formula; space group; theory; bulk modulus B [GPa]
MgCd4O5; I-4; r²SCAN; 111
CaNiIn4; Cmcm; r²SCAN; 62
Hf2ZnC; P63/mmc; r²SCAN; 133
Y4O4S3; Amm2; r²SCAN; 102
Rb3PdO2; P41212; r²SCAN; 24
Tl2Ag2GeTe4; Fmm2; r2SCAN+rVV10; 32
Zn2GeSe4; I-42m; r2SCAN+rVV10; 44
Fe5SiB2; I4/mcm; r²SCAN; 205